Relaxed structures from a DFT study of a free-standing 1.18 nm thick (111) film of Mo (Im-3m); 13 atomic layers, with 5.8 N atoms/nm² adsorbed in an ordered layer on the top face

They can include metastable forms, forms that only their symmetry keeps from distorting, and reference structures, such as a clean host or a free molecule. Many lattices were held, and may come from another functional.

A film (13 Mo and 1 N atoms), relaxed in PBEsol:
14
Lattice="4.4605 0 0 2.2303 3.8629 0 0 0 25.9" pbc="T T F"
Mo 0.008 0.005 7.849
Mo 4.467 2.58 8.563
Mo 2.237 1.292 9.261
Mo 0.004 0.003 10.262
Mo 4.463 2.576 11.14
Mo 2.23 1.287 12.052
Mo 6.687 3.862 12.972
Mo 4.455 2.574 13.868
Mo 2.223 1.285 14.781
Mo 6.682 3.861 15.597
Mo 4.451 2.573 16.538
Mo 2.221 1.286 17.366
Mo 6.686 3.86 18.251
N 2.244 3.856 19.9

A film (13 Mo and 1 N atoms), relaxed in PBEsol:
14
Lattice="4.4605 0 0 2.2303 3.8629 0 0 0 25.9" pbc="T T F"
Mo 4.424 0.022 7.874
Mo 4.428 2.6 8.59
Mo 2.192 1.309 9.293
Mo 4.429 0.025 10.305
Mo 4.43 2.602 11.172
Mo 2.201 1.315 12.086
Mo 4.434 0.03 13.002
Mo 4.441 2.611 13.911
Mo 2.219 1.329 14.794
Mo 4.434 0.033 15.71
Mo 4.49 2.641 16.676
Mo 2.159 1.296 17.38
Mo 0.111 0.117 18.254
N 3.551 2.094 18.489

A film (13 Mo and 1 N atoms), relaxed in PBEsol:
14
Lattice="4.4605 0 0 2.2303 3.8629 0 0 0 25.9" pbc="T T F"
Mo 6.654 3.834 7.847
Mo 4.423 2.543 8.562
Mo 2.193 1.263 9.265
Mo 6.653 3.831 10.278
Mo 4.422 2.543 11.144
Mo 2.191 1.254 12.058
Mo 6.65 3.827 12.974
Mo 4.419 2.53 13.883
Mo 2.188 1.232 14.765
Mo 6.648 3.823 15.682
Mo 4.417 2.469 16.647
Mo 2.187 1.298 17.352
Mo 2.184 3.659 18.225
N 4.425 3.554 18.46

A film (13 Mo and 1 N atoms), relaxed in r2SCAN:
14
Lattice="4.4605 0 0 2.2303 3.8629 0 0 0 25.9" pbc="T T F"
Mo 2.321 3.796 7.79
Mo 4.547 2.511 8.519
Mo 2.32 1.221 9.24
Mo 2.315 3.8 10.251
Mo 4.542 2.514 11.138
Mo 2.315 1.225 12.075
Mo 2.305 3.805 13.001
Mo 4.539 2.516 13.928
Mo 2.293 1.237 14.827
Mo 2.315 3.8 15.766
Mo 4.485 2.547 16.718
Mo 2.347 1.206 17.451
Mo 4.395 0.023 18.344
N 5.428 2.003 18.586
